DFT results

RPBE run on Li2 Na1 Sn1 [Fm3̄m], compare: mixture finished: E_g (RPBE) = 0.00 eV
RPBE run on Mn4 N5 Zn1 [I4/m], compare: mixture finished: E_g (RPBE) = 0.00 eV